Simulation summary

| compound | space group | system | theory | phonon-limited TCR at room temperature (r2SCAN, including any SOC correction) [% per K] |
|---|---|---|---|---|
| tetragonal AcCd2Ga2 | I4/mmm, No. 139 | spin-orbit: if heavy | Ziman's formula (on r²SCAN's electron-phonon coupling, with PBEsol's spin-orbit correction) | 0.349 |
| orthorhombic Hf3NSi | Cmcm, No. 63 | - | Ziman's formula (on r²SCAN's electron-phonon coupling, with PBEsol's spin-orbit correction) | 0.397 |